Calculations on MgBeS2 [I-42d] with hybrid DFT (HSE06) yield a theoretical bandgap energy of 4.15 eV.